DFT results

r²SCAN+rVV10 predicts that AuSn₄ (001) grown on SrH₂ (001) has a shortest interfacial contact distance of 1.98 Å and an interfacial dipole energy of 1.96 eV. r²SCAN+rVV10 gives Pb (100) grown on monoclinic Al₂O₃ (100) (remark: this method failed a lab check: work of separation) a separation work of 0.333 J m-2. r²SCAN+rVV10 with HSE06 band edges predicts that Ga₄GeO₈ (001) deposited on tetragonal GeO₂ (110) has a valence-band offset (Ga₄GeO₈ minus GeO₂) of -0.379 eV and a conduction-band offset (Ga₄GeO₈ minus GeO₂) of 0.119 eV. r²SCAN+rVV10 predicts that Pm-3m RuAl(110) on Pm-3m ErMg(110), fit 2 has a separation work of 3.56 J m-2, a shortest interfacial contact distance of 2.70 Å and a contact potential V_c of 0.944 eV. r²SCAN+rVV10 predicts that SnWO₄ (100) grown on Zr₃GeO₈ (101) has a separation work of 1.25 J m-2, a shortest interfacial contact distance of 2.07 Å and an interfacial dipole energy of 1.09 eV. r²SCAN+rVV10 with HSE06 band edges gives TiSi₂ (010) [Cmcm] on Ca₄Bi₂O (001) (remark: this method failed a lab check: a barrier's change between two metals on one substrate) an n-type SBH of 0.486 eV and a p-type SBH of 0.437 eV. r²SCAN+rVV10 predicts that TmMg (100) grown on Cu (111), lattice match 3 has a separation work of 3.01 J m-2, a shortest interfacial contact distance of 2.58 Å and a contact potential V_c of -1.78 eV. r²SCAN+rVV10 with HSE06 band edges predicts that BaF₂ (111) deposited on Bi₂Te₂Se (0001) has a valence-band offset (BaF₂ minus Bi₂Te₂Se) of -3.65 eV and a conduction-band offset (BaF₂ minus Bi₂Te₂Se) of 4.89 eV. r²SCAN+rVV10 with HSE06 band edges gives AlGaN₂ (010) [wurtzite (10-10)] deposited on InS (101) a valence-band offset (AlGaN₂ minus InS) of -1.16 eV and a conduction-band offset (AlGaN₂ minus InS) of 1.34 eV. r²SCAN+rVV10 with HSE06 band edges predicts that ZnO (112̄0) deposited on LaInO₃ (110) has a valence-band offset (ZnO minus LaInO₃) of 0.360 eV and a conduction-band offset (ZnO minus LaInO₃) of -1.47 eV. r²SCAN+rVV10 predicts that LaMg (110) grown on CuInO₂ (112̄0) (remark: this method failed a lab check: work of separation) has a separation work of 2.86 J m-2. r2SCAN gives PdCrO₂ delafossite a magnetization M of 0.00 μB per atom. r²SCAN+rVV10 with HSE06 band edges predicts that Fm-3m NbN(100) on Fm-3m SrO(100) (remark: this method failed a lab check: a barrier's change between two metals on one substrate) has an n-type SBH of 1.12 eV and a p-type SBH of 3.66 eV. r²SCAN+rVV10 with HSE06 band edges gives P-4m2 InGaAs2(100) [zincblende (110)] on I4/mmm Ba2SnO4(001), fit 2 a valence-band offset (InGaAs₂ minus Ba₂SnO₄) of 2.21 eV and a conduction-band offset (InGaAs₂ minus Ba₂SnO₄) of -1.66 eV. r²SCAN+rVV10 predicts that CaTiO₃ (010) grown on ZnGa₂S₄ (100) has a separation work of 0.346 J m-2, a shortest interfacial contact distance of 2.85 Å and an interfacial dipole energy of -0.527 eV. r²SCAN+rVV10 gives Cr (110)/1L-MoS₂ (remark: the sheet didn't stay whole) an ideal work of separation (unrelaxed) of 2.05 J m-2, an out-of-plane spacing between the 2D layer and the electrode of 2.09 Å, a contact work function of 5.12 eV and a vacuum-level shift ΔE_vac upon sheet adsorption of -0.184 eV. r²SCAN+rVV10 gives Ti₂AlC (0001) grown on hexagonal BN (0001) a shortest interfacial contact distance of 2.19 Å and an interfacial dipole energy of 1.81 eV. r²SCAN+rVV10 with HSE06 band edges gives the PtSTe/WTeS vdW heterojunction a conduction-band offset (PtSTe minus WTeS) of 0.523 eV. r²SCAN+rVV10 gives P4/mmm TiAl(001) on P63/mmc TlInS2(0001) a shortest interfacial contact distance of 2.75 Å and an interfacial dipole energy of 1.22 eV. r²SCAN+rVV10 predicts that LaZn (110) grown on Bi₂Te₃ (0001) (remark: this method failed a lab check: work of separation) has a separation work of 1.59 J m-2. r²SCAN+rVV10 predicts that HfGe₂ (001) grown on BiNbO₄ (010) has a shortest interfacial contact distance of 1.88 Å and an interfacial dipole energy of 0.803 eV. r²SCAN+rVV10 with HSE06 band edges predicts that Nb (100) on LaN (100) (remark: this method failed a lab check: a barrier's change between two metals on one substrate) has an n-type SBH of -0.463 eV and a p-type SBH of 1.10 eV. r²SCAN+rVV10 gives Pnnm PtGe2(101) on Fm-3m BaO(100) (remark: this method failed a lab check: work of separation) a separation work of 1.21 J m-2. HSE06 with spin–orbit coupling gives the Ge₀.₁₈₇₅Si₀.₈₁₂₅/Ge₀.₇₁₈₇₅Si₀.₂₈₁₂₅ heterojunction on Si(001) a conduction-band offset (Ge0.71875Si0.28125 minus Ge0.1875Si0.8125) of 0.204 eV, a valence-band offset (Ge0.1875Si0.8125 minus Ge0.71875Si0.28125) of -0.554 eV, a calculated bandgap of Ge0.1875Si0.8125 of 0.980 eV and a calculated bandgap of Ge0.71875Si0.28125 of 0.630 eV. r²SCAN+rVV10 gives Pt (111) grown on InGaAs₂ (100) [zincblende (110)], lattice match 4 a shortest interfacial contact distance of 2.35 Å and an interfacial dipole energy of 1.54 eV. r²SCAN+rVV10 gives cubic ZrO₂ (111) grown on SrV₂O₆ (100) a separation work of 0.339 J m-2, a shortest interfacial contact distance of 2.28 Å and an interfacial dipole energy of 0.604 eV. r²SCAN+rVV10 gives Fm-3m Al(100) on Pnma CaH2(011), fit 3 (remark: this method failed a lab check: work of separation) a separation work of 0.844 J m-2. HSE06 with spin–orbit coupling predicts that the Ga₀.₆₂₅In₀.₃₇₅As/Al₀.₈₇₅Ga₀.₁₂₅As₀.₆₈₇₅Sb₀.₃₁₂₅ heterojunction on InP(001) has a conduction-band offset (Al0.875Ga0.125As0.6875Sb0.3125 minus Ga0.625In0.375As) of 0.804 eV, a valence-band offset (Ga0.625In0.375As minus Al0.875Ga0.125As0.6875Sb0.3125) of 0.116 eV, a calculated bandgap of Ga0.625In0.375As of 0.602 eV and a calculated bandgap of Al₀.₈₇₅Ga₀.₁₂₅As₀.₆₈₇₅Sb₀.₃₁₂₅ of 1.52 eV. r²SCAN+rVV10 gives P3112 V6C5(10-12) on F-43m BeS(110) (remark: this method failed a lab check: work of separation) a separation work of 1.43 J m-2. r²SCAN+rVV10 gives PrMg (100) grown on CaSb₂O₆ (101̄1) (remark: this method failed a lab check: work of separation) a separation work of 4.48 J m-2. r²SCAN+rVV10 gives PtGe₂ (010) grown on SnWO₄ (010) (remark: this method failed a lab check: work of separation) a separation work of 0.754 J m-2. r²SCAN+rVV10 predicts that YGe (111) grown on Ca₄As₂O (001) has a shortest interfacial contact distance of 2.80 Å and an interfacial dipole energy of 1.16 eV.